Within r2SCAN+U, tetragonal Na4PuO5 (I4/m) is found to have a maximum spin moment within an atomic sphere of 2.05 Bohr magnetons.

hexagonal Mg3Pd (P63cm) was studied in r²SCAN, where its DOS at the Fermi level equals 0.46 per eV per atom.